First-principles data

WHF₂ + H⁻ channel of DEA to gaseous WH₂F₂
functional: ωB97M-V//ωB97X-D3(BJ)
remark: not checked against measurements; a ground state's spin is unsure
thermochemical threshold energy at 0 K: 2.25 eV